{"compound": "Ba3PdBi2", "space_group": "Pnma", "method": "r2SCAN+rVV10", "electron effective mass [m_e]": 0.52}
{"compound": "SbAs3Se6", "space_group": "P21/m", "method": "r2SCAN+rVV10", "electron effective mass [m_e]": 0.28}
{"compound": "orthorhombic LaCm₃O₄Br₄", "space_group": "Amm2", "method": "r2SCAN+rVV10", "electron effective mass [m_e]": 1.70}
{"compound": "tetragonal YAgMgF₆", "space_group": "P4₂nm", "method": "DFT (r2SCAN)", "electron effective mass [m_e]": 0.62}